Simulation summary

formula; space group; system; functional; remark; result
ordered BaZn2Al0.5Ga0.5Ge; Amm2, orthorhombic; using the Ba2Zn4AlGaSn2 cell parameters; PET-MAD-S 1.6 (machine-learned potential); without LO-TO splitting; maximum zone-center phonon frequency (no LO-TO splitting) 224 1/cm
Si4C3Ge; P-43m, cubic; at 3 gigapascals; r²SCAN; -; average volume per atom 12.4 Å^3/atom